Relaxed structures from a DFT study of the aqueous cleavage of the Si-O bond of Si(OH)F2-OH by H3PO4 with H3O⁺; 3 further explicit waters, its parts already together

They can include metastable forms and fragments. Learned potentials proposed many of the starting structures.

The reactants' complex (2 F, 14 H, 10 O, 1 P and 1 Si atoms, charge +1, singlet), relaxed in B3LYP-D4 in a continuum of water:
28
pbc="F F F"
O -1.576 -0.346 2.591
Si -2.508 -0.153 1.303
F -3.97 -0.661 1.7
F -2.745 1.378 0.913
O -1.99 -0.9 -0.036
O 0.455 1.626 0.922
P 1.569 0.575 1.239
O 2.365 0.273 -0.071
O 2.616 1.263 2.198
O 1.002 -0.613 1.939
O -0.874 0.142 -2.179
O 0.002 -2.573 0.28
O 1.191 -1.331 -1.774
O 0.015 2.503 -1.515
H -0.593 -0.44 2.45
H -1.419 -0.17 -1.391
H 0.364 1.986 -0.012
H 1.939 -0.338 -0.756
H 3.003 2.1 1.884
H -1.314 -1.643 0.067
H -0.035 -0.443 -2.152
H -0.57 1.089 -1.98
H -0.087 -3.486 0.594
H 0.473 -2.067 0.983
H 0.827 -2.02 -1.16
H 1.705 -1.785 -2.462
H 0.78 2.803 -2.035
H -0.627 3.234 -1.539

The products' complex (2 F, 14 H, 10 O, 1 P and 1 Si atoms, charge +1, singlet), relaxed in B3LYP-D4 in a continuum of water:
28
pbc="F F F"
O -0.102 2.171 0.156
Si 1.365 1.577 -0.066
F 2.107 1.533 1.338
F 2.269 2.501 -0.991
O -0.546 0.407 -3.792
O 1.407 0.098 -0.726
P 0.589 -1.233 -1.033
O 1.442 -2.392 -0.442
O -0.793 -1.119 -0.476
O 0.669 -1.442 -2.559
O -0.939 -1.075 2.096
O -1.893 1.221 -1.481
O 1.447 -2.243 2.203
O -1.049 1.385 2.714
H -1.081 0.833 -3.081
H 0.068 1.092 -4.101
H 0.188 -0.699 -3.117
H 1.468 -3.089 2.682
H 1.491 -2.404 0.566
H -0.979 -0.08 2.393
H -0.034 -1.457 2.305
H -1.948 1.668 2.947
H -1.849 0.309 -1.12
H -2.822 1.499 -1.433
H 2.198 -1.73 2.545
H -0.853 1.916 -0.473
H -0.982 -1.085 1.078
H -0.837 1.838 1.87

An intermediate (2 F, 14 H, 10 O, 1 P and 1 Si atoms, charge +1, singlet), relaxed in B3LYP-D4 in a continuum of water:
28
pbc="F F F"
O -0.78 1.091 -2.616
Si 0.511 1.268 -1.578
F 1.831 0.344 -1.842
F 1.174 2.529 -2.488
O 0.47 2.223 -0.201
O -0.219 -2.435 -1.446
P -0.064 -1.509 -0.227
O 1.333 -1.882 0.345
O -0.197 -0.035 -0.56
O -1.179 -1.872 0.797
O 2.166 -0.46 2.383
O 0.324 1.409 2.202
O -1.913 0.048 2.424
O -1.576 -1.435 -3.301
H -0.774 1.707 -3.364
H 0.802 3.128 -0.309
H -0.802 -2.071 -2.247
H 1.659 -1.365 1.149
H -2.126 -0.24 3.328
H 2.175 -0.931 3.234
H 3.073 -0.135 2.253
H 1.054 0.721 2.316
H 0.37 1.746 1.228
H -0.556 0.928 2.32
H -2.7 0.523 2.105
H -1.477 -1.15 1.437
H -1.354 -0.479 -3.165
H -1.227 -1.665 -4.177

An intermediate (2 F, 14 H, 10 O, 1 P and 1 Si atoms, charge +1, singlet), relaxed in B3LYP-D4 in a continuum of water:
28
pbc="F F F"
O 1.437 -0.4 0.862
Si 0.811 -2.162 0.982
F 1.968 -2.5 -0.107
F 0.355 -3.766 1.068
O 1.027 -1.989 2.601
O -0.437 -1.214 -2.135
P -1.457 -1.345 -0.958
O -2.353 -0.177 -0.752
O -2.344 -2.59 -1.332
O -0.658 -1.683 0.33
O -1.517 1.997 0.262
O 0.009 1.344 2.293
O 0.152 2.987 -1.489
O 1.393 0.559 -1.614
H 0.958 0.263 1.436
H 0.781 -2.763 3.13
H 1.495 -0.006 -0.058
H -0.961 1.769 1.075
H -1.873 -3.432 -1.469
H -1.861 1.112 -0.143
H 0.679 3.737 -1.165
H -0.894 2.421 -0.416
H 0.497 2.088 2.685
H -0.46 0.92 3.033
H 1.029 1.479 -1.638
H -0.264 3.297 -2.311
H 0.281 -0.505 -2.027
H 2.208 0.56 -2.141

An intermediate (2 F, 14 H, 10 O, 1 P and 1 Si atoms, charge +1, singlet), relaxed in B3LYP-D4 in a continuum of water:
28
pbc="F F F"
O -2.774 -0.142 0.395
Si -1.357 -0.967 0.412
F -1.549 -1.52 1.996
F -1.138 -2.484 -0.12
O -1.196 -0.472 -1.378
O 2.074 1.215 0.186
P 1.595 -0.084 0.749
O 2.095 -1.33 -0.062
O 2.117 -0.299 2.193
O 0.039 -0.132 0.792
O 1.064 -1.344 -2.506
O 0.718 -1.936 3.57
O 0.621 3.097 -0.473
O -1.405 2.149 -1.8
H -2.259 2.481 -1.474
H -0.389 -0.802 -1.867
H 0.589 -1.649 4.488
H 1.816 -1.364 -1.025
H 1.589 -0.966 2.778
H 1.017 -2.207 -2.95
H -0.19 2.747 -0.98
H 1.472 -0.738 -3.148
H -0.163 -1.865 3.148
H -1.294 0.504 -1.577
H 0.299 3.557 0.323
H 1.233 2.276 -0.168
H -1.37 2.401 -2.739
H -3.254 -0.126 1.236

An intermediate (2 F, 14 H, 10 O, 1 P and 1 Si atoms, charge +1, singlet), relaxed in B3LYP-D4 in a continuum of water:
28
pbc="F F F"
O 0.439 1.406 -0.94
Si 1.457 0.069 -1.351
F 0.182 -0.474 -2.344
F 2.615 0.71 -0.339
O 2.537 0 -2.591
O -0.664 -2.437 0.819
P 0.711 -1.778 1
O 0.706 -0.656 2.043
O 1.621 -2.928 1.528
O 1.244 -1.293 -0.355
O -1.974 -1.658 -1.192
O 0.814 2.967 0.978
O -1.01 1.149 2.028
O -2.063 1.014 -0.489
H 0.697 2.069 -0.162
H 2.184 -0.335 -3.428
H -1.234 -2.163 -0.01
H -0.048 0.092 2.034
H 2.524 -2.684 1.807
H -1.283 -1.428 -1.849
H -2.296 0.094 -0.75
H -2.578 -2.286 -1.621
H 0.224 2.511 1.618
H 1.701 2.941 1.373
H -1.636 1.105 2.769
H -1.543 1.108 1.194
H -2.753 1.594 -0.848
H -0.575 1.288 -0.92
